monoclinic ordered NiGe$_{0.5}$Si$_{0.5}$(0 1 0) surface [P2$_1$/m], 5.1 Å thick layer by SevenNet-0 (machine-learned potential) => specific surface energy 1.3 J m-2
cubic Li$_2$AgIn(1 1 0) surface [F-43m], 4.6 Å thick layer by DFT (r2SCAN) (remark: doubtful: it includes the strain energy of another functional's geometry) => specific surface energy 0.8 J m-2
CuAl3 [P4/mmm], (110) surface, 9.8 Å film by DFT (PBE) (remark: doubtful: it includes the strain energy of another functional's geometry) => specific surface energy 1.1 J m-2
trigonal In$_3$NAsSb(11-20) surface [P3m1], 6.3 Å thick layer by SevenNet-0 (machine-learned potential) => specific surface energy 0.2 J m-2